Computed values

With RPBE on rescaled r2SCAN geometries, we obtain for (111) cleavage through a layer of substitutional Sn on Rh sites in rhodium (space group Fm-3m, No. 225) (Γ_Sn = 4.0 nm⁻² (1 per 4 primitive 2D cells), cell charge q = 0, cleaved between atomic planes spaced by 2.19 Å) (remark: the same calculation in r2SCAN missed its lab check) a change in the relaxed work of separation per Sn atom (its segregation energy from the crystal to the new surface, negative if it embrittles) of -1.12 eV and a relative change in the relaxed work of separation (from the pure crystal's) of -19.2 %.